Simulation summary

| Crystal | Symmetry | System | Functional | Surface formation energy [J/m^2] |
|---|---|---|---|---|
| Li6MgI8 | Fm-3m | (100) surface | r²SCAN | 0.13 |
| Mn3AuN | Pm-3m | (211) surface | r²SCAN | 1.85 |
| hexagonal TiVGaN | P63mc, no. 186 | (10-12) surface | r²SCAN | 1.96 |
| monoclinic SnI2Br2 | C2/c, no. 15 | (30-2) surface | r2SCAN+rVV10 | 0.12 |
| antifluorite sodium selenide | - | (110) surface | r2SCAN+rVV10 | 0.43 |
| δ-AuSn | P63/mmc, no. 194 | (20-21) surface | r²SCAN | 0.66 |
| titanium tin carbide MAX phase | P63/mmc, no. 194 | (10-11) surface | r²SCAN | 1.76 |
| rhombohedral Zr5Bi | R32, no. 155 | (10-11) surface | r²SCAN | 1.50 |